Calculated properties

hybrid DFT (HSE06) run on monoclinic VInO4 [C2/m], Ge_{O} (site 4 of 5), 1 in 16 finished: substitution energy E_sub = 3.53 eV